DFT results

formula & space group & case & functional & average DOS within approximately ±0.2 eV of the Fermi level [states/eV per atom] & spin polarization near the Fermi level [%] & largest on-site spin moment [μB] \\
\hline
Co3Al2Si & P4/mmm & (110) surface, 7.9 Å film & LDA & 0.478 & 3.54 & 0.145 \\
GdCd3 & P63/mmc & - & r²SCAN & 0.501 & -13.51 & 6.911 \\